Computed values

When K substituted at the Mo position in non-crystalline MoN (mean over sites) is calculated with PBEsol on r²SCAN geometries (remark: not checked against measurements; a learned potential made the glass), the substitution energy with bulk K and bulk Mo as reference states is 3.19 eV.
We ran HSE06 ΔSCF on r²SCAN geometries on a Ga atom (neighbours O at 1.79, 1.83, 1.86 and 1.94 Å; nearest metal Ga at 2.89 Å; 1.94 Å from the defect) at an O vacancy (charge +2; the missing O was bonded to 3 Ga; nearest metals Ga at 1.9 Å, Ga at 2.1 Å, Ga at 2.4 Å, Ga at 3.5 Å and Ga at 3.5 Å) in amorphous Ga2O3 (remark: not checked against measurements; a learned potential made the glass; without the cell's charged background, about 0.2 eV higher per unit of positive charge) and found that its E_B(Ga 2p) − ⟨E_B(Ga 2p, defect-free film)⟩ is -0.03 eV.
We ran r²SCAN on HSE06 geometries on a C–Ta defect pair (C(O)–Ta(Hf)) in monoclinic HfO2 in No. 14 (charge -2, spin 1/2, on the O site with 4 Hf at a mean 2.20 Å, about C1 symmetry, nucleus: Hf with 7 O at 2.05 to 2.27 Å, 3.4 Å from the atom with the most spin) (remark: hardly checked against measurements for such a metal; the isotropic part lacks core polarization) and found that its isotropic hyperfine coupling constant of ¹⁷⁷Hf is 7.89 MHz and its ¹⁷⁷Hf anisotropic hyperfine parameter b (A∥ = a + 2b) is -0.30 MHz.
When Cd on Sn's site in rutile SnO2 in P42/mnm (in its lowest form at each charge) is calculated with HSE (remark: the supercell may bias an open shell's anisotropy; not checked against measurements), the ΔE^f (q = 0, hydrostatic, ΔV/V_0 = -1.5%) is 75 meV, the ΔE^f (q = 0, hydrostatic, ΔV/V_0 = +1.5%) is -78 meV, the strain-induced shift in formation energy under -2% in-plane biaxial strain on (001), charge state q = 0 is 72 meV, the strain-induced shift in formation energy under +2% in-plane biaxial strain on (001), charge state q = 0 is -83 meV, the ΔE_f (q = 0) at -1% strain under uniaxial stress along [100] is 6 meV and the ΔE_f (q = 0) at +1% strain under uniaxial stress along [100] is -10 meV.
When a B–B defect pair (B(C)–B(Si)) in 3C-SiC in No. 216 (3C polytype, charge +1, spin 1/2, about Cs symmetry, nucleus: B with 3 C at 1.64 Å, part of the defect, 2.51 Å from the atom with the most spin) is calculated with DD-PBE0 on HSE06 geometries (remark: probably depends on the cell's size), the a_iso(¹¹B) is -1.97 MHz, the A_dip(¹¹B) (A∥ = A_iso + 2A_dip) is -0.47 MHz, the ¹¹B nuclear quadrupole coupling eQV_zz/h is 3.80 MHz and the ∫(ρ↑ − ρ↓) dV over the atom's Voronoi cell is 0.003 electrons.
When an O atom (bonded to 2 In and 1 Ga; 2.72 Å from the defect) at an O vacancy holding one H (charge -1; as H on metal; the missing O was bonded to 2 Ga; nearest metals Ga at 1.4 Å, Ga at 1.7 Å, Ga at 2.6 Å, In at 2.9 Å and In at 3.5 Å) in amorphous In-Ga-O with In:Ga = 1:2 is calculated with HSE06 on r²SCAN geometries (remark: such values missed their lab check; a learned potential made the glass; metals trap two of the electrons, and in HSE06 such forms are almost never as stable as charge +1), the nuclear quadrupole coupling constant C_Q of ¹⁷O is 5.44 MHz.
We ran HSE on Cd replacing Al in Al3YN4 in No. 8 (an ordered alloy, on the 2a site with 4 N neighbours at a mean 1.96 Å, with the pure elements as reservoirs) (remark: not checked against measurements) and found that its defect formation energy E^f for a mid-gap Fermi level is 3.44 eV, its ground-state defect charge for E_F − E_V = E_g/2 is -1 e, its energy of formation for net charge 0 with the electron chemical potential at the VBM is 4.66 eV and its energy of formation for net charge -1 with the electron chemical potential at the VBM is 5.30 eV.
When an isolated slab with 2 metal-atom layers built from bulk ferroelectric Pca21 Hf0.5Zr0.5O2 in the (111) orientation (polar axis c, Hf and Zr in alternate planes, 1×2 cell, with 1 × (O²⁻ added on the positive face and O²⁻ taken off on the negative face) per 91 Å² cell) is calculated with r²SCAN+rVV10 (remark: not checked against measurements; it may have no barrier to the lower form; only metastable), the E_rel with respect to the lowest minimum located for this film is 265 meV per cation.
When an O atom (in C4H10InO3; bonded to O and In; accepting an H bond from O) of the adsorbed product of the step O-InEt2* + O3 → O-InEt(OOOEt)* (earlier: InEt3 binds at O-H and loses Et as C2H6) on (101)-oriented α-cristobalite SiO2 with a single-silanol surface concentration of 4.9 × 10¹⁴ cm⁻² (coverage 0.61 per nm²) is calculated with r²SCAN on r²SCAN+rVV10 geometries (remark: the product may have lower forms), the ground-state Bader charge of O is -0.62 e, the Q_Bader of O (final state, incl. core-hole charge) is -0.34 e and the extra electrons in the adsorbate's Bader volumes with the core hole relative to the ground state (overestimate of charge transfer) is 0.14.
We ran HSE06 on r²SCAN geometries on an O vacancy holding one H (charge 0; as H on metal; the missing O was bonded to 1 Ga and 2 Zn; nearest metals Zn at 1.8 Å, Ga at 1.9 Å, Zn at 2.0 Å, Zn at 2.7 Å and Zn at 3.3 Å) in a-InGaZnO4 (remark: not checked against measurements; a learned potential made the glass; it may ionize in a larger cell; this form is never the stable one in HSE06) and found that its In, Ga and H hyperfine-induced ESR width (SD of the full spectrum about its centre) is 102.1 mT, its standard deviation σ of the entire In, Ga and H hyperfine pattern in ESR after removing the nucleus with the largest contribution is 6.5 mT and its PR_spin (fraction of cell, ≈170 atoms) is 0.031.
We ran TASK on r²SCAN+rVV10 geometries on a shorted capacitor of wurtzite Al0.67Sc0.33N (0001) on W(110) and under Al(111) (8 cation planes thick, ordered alloy with zigzag chains of the rarer cation, bcc W and fcc Al strained to fit the film, abrupt single-domain model, polarized toward the top interface) (remark: the same calculation in HSE06 missed its lab check) and found that its electron barrier height for polarization directed away from the interface is 1.24 eV, its Φ_n (P pointing toward the interface) is 1.52 eV, its p-type SBH (polarization away from the interface) is 2.69 eV and its hole barrier Φ_h at the interface with positive bound polarization charge is 2.41 eV.
When a wurtzite Al0.67Sc0.33N(0001) film sandwiched between Ir-terminated IrAl(001) electrodes under short-circuit conditions (8 cation planes thick, ordered alloy with zigzag chains of the rarer cation, CsCl-type IrAl strained to fit the film, abrupt single-domain model, polarized from bottom to top, with one N moved from the film's outermost layer into the electrode at the bottom interface, one per 83 Å², neutral cell) is calculated with LDA on r²SCAN+rVV10 geometries (remark: not checked against measurements; the electrode is strained by up to 5.7%), the film-to-electrode N transfer energy ΔE is 3.06 eV.
When gaseous SbH2(OSiMe3) (name: dihydrido(trimethylsiloxo)antimony) is calculated with ωB97M-V without VV10//ωB97X-D3(BJ) (remark: not checked against measurements), the mean static electronic polarizability ⟨α⟩ is 15.8 Å^3.
When the reaction AlH3* + NiCl2* → AlH3Cl* + NiCl* on the Al-terminated Ni2Al3(10-11) surface is calculated with harmonic transition-state theory on r²SCAN+rVV10//rev-vdW-DF2 (remark: the same calculation in rev-vdW-DF2 missed its lab check on barriers), the log10 of the site-normalized forward rate constant in s⁻¹ at unit coverages, 200 °C is 5.8, the log10 of the site-normalized forward rate constant in s⁻¹ at unit coverages, 300 °C is 7.1, the log10 of the site-normalized forward rate constant in s⁻¹ at unit coverages, 400 °C is 8.0 and the log10 of the backward rate constant in site⁻¹ s⁻¹ at 300 °C and unit coverages is 7.0.
When cyclo[CH(SiI)CHCHCHCH]* → cyclo[CH(Si)CHCHCHCH]* + I* on the Ni/Si-terminated NiSi(010) surface (axes b < a < c) is calculated with harmonic transition-state theory on RPBE//rev-vdW-DF2 (remark: the saddle has no imaginary mode on a rigid slab), the log10 of the rate constant of the forward reaction in s⁻¹ at 200 °C is 7.7, the log10 of the rate constant of the forward reaction in s⁻¹ at 300 °C is 8.6, the log10 of the rate constant of the forward reaction in s⁻¹ at 400 °C is 9.2 and the log10 of the backward rate constant in site⁻¹ s⁻¹ at 300 °C and unit coverages is 9.1.
We ran r²SCAN with semicore states on an O atom (bonded to 4 In at 2.12 to 2.38 Å) in amorphous In-Ga oxide (In:Ga = 3:1) (defect-free, quenched sample 8) (remark: such values missed their lab check; a learned potential made the glass) and found that its nuclear quadrupole coupling constant C_Q of ¹⁷O is -2.84 MHz.